Q: What does DFT-HSE06 give for Li₅TaO₅ [C2/m]?
A: The average Ta-site bond length (6 nearest neighbors) is 1.981 Å.